DFT results

formula  space group  system  theory  result
FeCrO7P  P2_1, No. 4  -  r2SCAN+U  atomic volume 14.0 Å³ per atom
Co2NaS2  P-3m1, No. 164  -  r2SCAN  maximum local magnetic moment 1.92 Bohr magnetons; saturation magnetization 0.00 T; abs((N_↑ − N_↓)/(N_↑ + N_↓)) at EF 0.0 %; E(lowest non-FM order) − E(FM) -15 meV per magnetic atom
MgSe2I  P2  -  r2SCAN+rVV10  density 4.40 g cm⁻³; signed distance to the hull of all other phases (positive above) 93 meV per atom; E_coh 2.91 eV per atom
LiCu2PS4  I-4  no spin  r2SCAN  density 3.45 g cm⁻³; E_coh 3.66 eV per atom